Computed values

* monoclinic NiCo3V2 (space group C2, #5): MACE-MPA-0 (machine-learned potential) E_form -0.1 eV per atom
* orthorhombic ordered Sn0.25Si0.25Ge0.5 (110) surface (space group Imm2, #44), 11.8 Å film, hydrogen-capped: vdW-DF CBM depth below vacuum 3.5 eV
* monoclinic Si2GeN4 (space group P2_1/m, #11), neutral Si vacancy (V_Si) (site 2 of 2), 28-atom cell: DFT-HSE06 calculated largest gap near EF 2.759 eV, calculated HOMO-LUMO gap 0.000 eV, total spin magnetic moment of the cell 4 μB, largest local spin magnetic moment μ_spin 0.677 μB
* monoclinic CoS2Cl2 (space group C2/m, #12), Se atom occupying a S lattice site (Se_S) (3-fold site), 1 in 12: vdW-DF2 calculated largest gap near EF 0.482 eV, calculated HOMO-LUMO gap 0.482 eV
* tetragonal Al3Pd2Co (110) surface (space group P4/mmm, #123), 8.2 Å film: DFT-HSE06 calculated energy gap 0.0 eV
* Sr3CaFe4O12 (space group Amm2), neutral O vacancy (site 5 of 5), 40-atom cell, from the pure elements: DFT-HSE06 (remark: doubtful: it includes the strain energy of another functional's geometry) formation enthalpy -0.1 eV
* Mg2Cd3SSe4 (space group Cm), neutral Se vacancy (site 2 of 4), 30-atom cell: DFT-HSE06 calculated largest gap near EF 2.239 eV, calculated HOMO-LUMO gap 2.239 eV
* orthorhombic NiPd2Se4 (space group Imma, #74), neutral Ni-on-Se antisite (Ni_Se) (next to 2 Ni and 2 Pd), 28-atom cell: DFT-r2SCAN mean outward displacement of first-shell atoms from the defect site 0.003 Å, maximum host-atom displacement 0.081 Å
* Ga4AlP3Sb2 (space group Cm), Pb substituting for Ga (site 2 of 4), 1 in 12: DFT-r2SCAN lattice parameter a 13.66 Å, length of lattice vector b 4.061 Å, unit-cell edge length c 10.03 Å, avg. dopant–NN distance (4 neighbors) 2.790 Å, volumetric strain based on volume per atom 2.506 %
* rhombohedral LaH2Cl (space group R-3m, #166), two-dimensional structure, 3 layers: HSE06+D3 calculated Eg (direct) 3.543 eV
* hexagonal Cu5Si (space group P-62m, #189): DFT-r2SCAN DOS near EF (about ±0.4 eV) 0.312 states/eV per atom
* rhombohedral Be4NaAs3 (space group R-3m, #166), neutral As vacancy (V_As) (8-fold site), 32-atom cell: DFT-PBEsol calculated HOMO-LUMO gap 0.000 eV
* tetragonal TaSrNO2 (space group P4mm, #99), neutral Ta vacancy (V_Ta), 30-atom cell: DFT-HSE06 (remark: doubtful) total spin magnetic moment of the cell 1 μB
* β1-AlCu3, Pt atom occupying an Al lattice site (Pt_Al), 1 in 8: HISS DOS near EF (about ±0.4 eV) 0.195 states/eV per atom
* triclinic Al8Rh2Ir (space group P1, #1), neutral Al vacancy (V_Al) (site 4 of 8), 33-atom cell: DFT-HSE06 DOS near EF (about ±0.4 eV) 0.273 states/eV per atom
* 1T-SiTe2, Nb atom occupying a Si lattice site (Nb_Si), 1 in 18: HSE06+D3(BJ) substitution energy -0.6 eV